DFT results

crystal & symmetry & case & theory & result \\
\hline
Li2LuBiS4 & C2/m & (010) surface, 9.6 Å film & PW91 & ionization energy 4.81 eV \\
AgCuAl2 & - & film, in (110) orientation,, ~8 Å thick, outermost Ag replaced by Ni & LDA & work function 3.94 eV \\